DFT results

[r2SCAN+rVV10] adsorbate-free Ni(111), surface Ni atom (bonded to H and 9 Ni; level with the adsorbate-free surface's top heavy atom; one of 2 alike) beside the adsorbed product of the step SiH4 → SiH3* + H*, coverage = 1.20/nm2 (remark: the product may have lower forms): Ni–H bond length = 1.72 angstrom, length of the shortest nickel–nickel bond = 2.40 angstrom, longest Ni-Ni bond distance = 2.48 angstrom